Calculations on the band of the rock of AsH2 bonded to Si (one mode per cell) at the reacting site after the step AsH3(g) → AsH2* + H* (at the two atoms of one dimer (bare Si and bare C)) on bare silicon (001) surface with a 2×1 reconstruction (2.4 nm² supercell) with PBEsol (remark: the product may have lower forms) yield a band position (harmonic approximation) of 607 1/cm.
With PBEsol, we obtain for the band of the O-H stretch of OH bonded to Si (one mode per cell) at the reacting site after the step Zr-O-H* + HfCl4 → Zr-O-HfCl3* + HCl (earlier: ZrCl4 binds at O-H and loses Cl as HCl, then H2O replaces the grafted group's Cl with OH, releasing HCl (three times)) on Q³ α-cristobalite SiO2(101) surface (4.9 SiOH nm⁻²) (1.6 nm² supercell) (remark: such values missed their lab check in r2SCAN+rVV10; the product may have lower forms) a band position (harmonic approximation) of 3650 1/cm.
With r2SCAN+rVV10, we obtain for the band of the antisymmetric N-H stretch of NH2 bonded to two Hf (2 modes per cell) at the reacting site before the step N-H* + MoO2Cl2 → N-MoO2Cl* + HCl on aminated m-HfO2(001) carrying 3.8 μ2-NH2 and 3.8 μ2-OH per nm² (1.1 nm² supercell) (remark: such values missed their lab check in r2SCAN+rVV10) a harmonic band position averaged over modes with intensities as weights of 3556 1/cm, a fundamental frequency in the Morse oscillator model of 3399 1/cm and an ω_harm (D in place of H) of 2617 1/cm.
Calculations on the band of the torsion of CH3 bonded to C (2 modes per cell) at the reacting site before the step O-SiH2(NHtBu)* + H2O → O-SiH2(OH)* + tBuNH2 (earlier: SiH2(NHtBu)2 binds at O-H and loses NHtBu as tBuNH2) on amorphous InGaZnO4 with 6.9 OH per nm² (1.2 nm² cell) with PBEsol (remark: such values missed their lab check in r2SCAN+rVV10; one small patch, and a learned potential made the glass) yield a harmonic band position averaged over modes with intensities as weights of 270 1/cm.
With HSE06 at r2SCAN's lattice, we obtain for Ge on Al's site next to Si on Al's site in α-Al2O3 (R-3c) (charge -2, C3 symmetry, local vibrational mode: the highest of 2, 2-fold degenerate) (remark: its lab check passed, but had no case like this) a harmonic wavenumber ν̃ of 993 1/cm.
With r2SCAN+rVV10, we obtain for the band of the antisymmetric C-H stretch of CH3 bonded to N (the lower in wavenumber of 2 such; 4 modes per cell) at the reacting site before the step N-Hf(NH2)(NMe2)2* + NH3 → N-Hf(NH2)2(NMe2)* + HNMe2 (earlier: Hf(NMe2)4 binds at N-H and loses NMe2 as HNMe2, then NH3 replaces the grafted group's NMe2 with NH2, releasing HNMe2) on (0001) surface of β-Si3N4 bearing 6.0 NH2 and 6.0 NH per square nanometer (1.5 nm² supercell) (remark: such values missed their lab check in r2SCAN+rVV10) a harmonic band position averaged over modes with intensities as weights of 2933 1/cm, a fundamental frequency in the Morse oscillator model of 2801 1/cm and an ω_harm (D in place of H) of 2170 1/cm.
With HSE06 at r2SCAN's lattice, we obtain for a native N interstitial neighboring P on the N site (N_i–P_N) in GaN (gallium mononitride) (charge 0, Cs symmetry, local vibrational mode: the highest of 4, shared by the defect's N and P) a harmonic wavenumber ν̃ of 1043 1/cm.
Calculations on the band of the Mo-F stretch of F bonded to Mo and Rh (the higher in wavenumber of 2 such; one mode per cell) at the reacting site after the step MoF6 → MoF5* + F* on adsorbate-free Rh(111) (1.0 nm² supercell) with r2SCAN+rVV10 (remark: such values missed their lab check in r2SCAN+rVV10; the product may have lower forms) yield a band position (harmonic approximation) of 541 1/cm.
Calculations on the band of the bend of CH bonded to two C, Pt and Ru (the 6th highest in wavenumber of 8 such; one mode per cell) at the reacting site after the step Pt(MeCp)Me3 → C9H15Pt* + H* (Pt(MeCp)Me3 dissociates at a C-H bond of the ring's methyl) on adsorbate-free Ru(0001) (1.0 nm² supercell) with rev-vdW-DF2 (remark: such values missed their lab check in r2SCAN+rVV10; the product may have lower forms) yield a band position (harmonic approximation) of 842 1/cm.
With rev-vdW-DF2, we obtain for the band of the O-H stretch of OH bonded to Al (one mode per cell) on OH/H2O-terminated AlN(0001) (3:1 ratio, all surface Al atoms capped) (1.0 nm² supercell) (remark: the slab has an unscreened polarization field) a band position (harmonic approximation) of 3665 1/cm.
With rev-vdW-DF2, we obtain for the band of the bend of NH bonded to two Mo and N (the higher in wavenumber of 2 such; one mode per cell) at the reacting site after the step N2H4 → NHNH2* + H* (N2H4 dissociates at a bond to H) on Mo(110)-(2×1)-O surface, 0.5 ML O in threefold hollows (1.1 nm² supercell) (remark: such values missed their lab check in r2SCAN+rVV10; the product may have lower forms) a band position (harmonic approximation) of 1322 1/cm.